First-principles data

compound; space group; theory; result
Ag2AuGeS4; I-42m; DFT-r2SCAN; calculated band gap with spin-orbit coupling 0.00 eV
SrPdCd2; Cmcm; DFT-r2SCAN; volume 24.1 Å³ per atom
MnTaSe4; P2/m; r2SCAN+rVV10; "mean Bader charge (Mn) 1.16 e; mean Bader charge (Ta) 1.89 e; mean Bader charge (Se) -0.76 e"
ScHf; Pmmn; DFT-r2SCAN; "nearest neighbours (Hf–Hf) 3.13 Å; nearest neighbours (Sc–Hf) 3.14 Å"
Pa2SBr2; R-3m; r2SCAN+rVV10; energy of formation -1.54 eV per atom
Ag2RhF6; P4_2/mnm; DFT-r2SCAN; "electrons per atom (filled shells, Ag 4d) 9.8; band centre from the Fermi level (filled shells, Ag 4d) -1.43 eV; electrons per atom (filled shells, Rh 4d) 6.8; band centre from the Fermi level (filled shells, Rh 4d) -2.80 eV; electrons per atom (filled shells, F 2p) 5.6; band centre from the Fermi level (filled shells, F 2p) -4.52 eV"
SrMgSb2; Pnma; r2SCAN+rVV10; "mean Bader charge (Sr) 1.41 e; mean Bader charge (Mg) 1.54 e; mean Bader charge (Sb) -1.48 e"
Ba4MnPu3O12; Fmm2; DFT-r2SCAN; "energy above hull 75 meV/atom; cohesive energy 5.85 eV/atom; density 7.99 g/cm³; formation energy with spin-orbit coupling -3.131 eV/atom"
RbKNa2O2; P-3m1; DFT-r2SCAN; "electron density of states mass 0.37 m_e; effective density of conduction states at 300 K 5.7e+18 per cm³; distance to the next conduction band 2.41 eV; hole mass 4.0 m_e; hole density of states mass 4.0 m_e; effective density of valence states at 300 K 2e+20 per cm³"
Pu3Sb; Pm-3m; r2SCAN+rVV10; "reflectance (450 nm) 48 %; reflectance (550 nm) 53 %; reflectance (633 nm) 56 %; reflectance (650 nm) 58 %"
Ti5SiB2; I4/mcm; DFT-r2SCAN; "colour CIELAB (L*) 76; colour CIELAB (a*) 0.00; colour CIELAB (b*) 4; colour CIELAB (C*) 4"
PaTcO5; C2/c; DFT-r2SCAN; "Curie temperature 192 K; mean field temperature 275 K; Curie Weiss temperature 275 K; magnon bandwidth 118 meV"
CaIn2As2O7; R32; r2SCAN shifted to the HSE06 gap; "refractive index at long wavelengths 1.80; electronic permittivity 3.24; refractive index at 589 nm 1.84; birefringence at long wavelengths 0.082; birefringence at 589 nm 0.091; Abbe number 25"
PaCu4Al2; I4/mmm; DFT-r2SCAN; energy of formation -0.24 eV per atom
Zr3Fe2Ge4; C2/m; DFT-r2SCAN; largest spin moment within a sphere 2.08 μB
Lu8Te; P-62m; DFT-r2SCAN; "permittivity at 633 nm (ε1) 3.4; permittivity at 633 nm (ε2) 21"
Mg8Zn; I4/mmm; DFT-r2SCAN; "reflectance (450 nm) 91 %; reflectance (550 nm) 91 %; reflectance (633 nm) 91 %; reflectance (650 nm) 91 %"
ordered Sr0.5Ca2.5Mg2; P4/mmm; DFT-r2SCAN; bulk modulus 22 GPa
Ba2PtAu2; C2/m; DFT-r2SCAN; states at Fermi level with spin-orbit coupling 0.41 per eV per atom
FeAuSb4; P2/m; DFT-r2SCAN; "shear modulus 38.8 GPa; Young's modulus 99.4 GPa; Poisson ratio 0.28; density 8.62 g/cm³; hydrostatic bulk modulus 74.6 GPa; universal anisotropy index 1.2"
WPd3; Pmmn; DFT-r2SCAN; "states at the Fermi level per eV per atom of its element (W 5d) 1.26; states at the Fermi level per eV per atom of its element (Pd 4d) 0.28"
Li2Cu2ZrSe4; C2/m; DFT-r2SCAN; "mean Bader basin volume (Li) 4.1 Å³; mean Bader basin volume (Cu) 13.6 Å³; mean Bader basin volume (Zr) 13.4 Å³; mean Bader basin volume (Se) 31.5 Å³"
Mg3Te4O11; P-1; DFT-r2SCAN; "electrons per atom (filled shells, Te 5s) 1.3; band centre from the valence band top (filled shells, Te 5s) -8.08 eV; electrons per atom (filled shells, Te 5p) 1.9; band centre from the valence band top (filled shells, Te 5p) -4.23 eV; electrons per atom (filled shells, O 2p) 5.1; band centre from the valence band top (filled shells, O 2p) -2.62 eV"
Cs4USe5; I4; r2SCAN+rVV10; energy of formation -1.35 eV per atom